First-principles data

MgZn3O4 (100) (Cmcm, orthorhombic), 7.8 Å film by r2SCAN meta-GGA => work function 5.96 eV
3C-SiC (F-43m, cubic), Re atom occupying a Si lattice site, 1 in 27 by HSE06 hybrid DFT (remark: doubtful: the moment doesn't fit the electron count, so bands are partly filled on this k-mesh) => calculated widest gap near the Fermi level 0.947 eV, calculated gap between filled and empty levels 0.000 eV, net spin moment of the cell 1.75 μB, largest spin moment on one atom 0.952 μB [experimental value: undoped SiC (3C, F-43m): band gap 2.3 eV (indirect)]
Ga6Te4SeS (Cm, monoclinic), isolated sheet, 2 layers by rev-vdW-DF2 => calculated smallest direct gap 1.328 eV
AlSb, Ru atom occupying an Al lattice site, 1 in 16 by DFT-LDA => net spin moment of the cell 0.990 μB, largest spin moment on one atom 0.446 μB
SrPbSe2 (11-20) (R-3m, rhombohedral), 4.4 Å film by DFT-LDA (remark: doubtful: it includes the strain energy of another functional's geometry) => surface energy 0.52 J/m²
CoRh3Pt2Al8 (Cm, monoclinic) by TM => density of states within about 0.4 eV of the Fermi level 0.331 states/eV per atom
Mn2Ni4Zn3 (001) (C2/m, monoclinic), 7.4 Å film by PBEsol+DMFT => calculated band gap 0.00 eV
MgAl10O16 (R3m, rhombohedral), neutral vacant O site (site 4 of 8), 27-atom cell, from the pure elements by HSE06 hybrid DFT (remark: doubtful: it includes the strain energy of another functional's geometry) => defect formation energy 6.86 eV
SrPdTe (P6_3/mmc, hexagonal), I atom occupying a Te lattice site, 1 in 18 by r2SCAN+rVV10+SOC (remark: doubtful: it includes the strain energy of another functional's geometry) => substitution energy 1.40 eV
VMo2NbS8 (Cm, monoclinic), neutral vanadium-on-Mo antisite defect (site 1 of 2), 24-atom cell by TASK => density of states within about 0.4 eV of the Fermi level 0.354 states/eV per atom, spin polarisation near the Fermi level -19.58 %, net spin moment of the cell 3.125 μB, largest spin moment on one atom 1.212 μB
Ni2Ge3O8 (C2/m, monoclinic) by DFT (PBEsol) => elastic Debye temperature 548.1 K
Ta2Co2Al (P4/mbm), (100) surface, 13.6 Å film by r2SCAN+rVV10 => work function 4.26 eV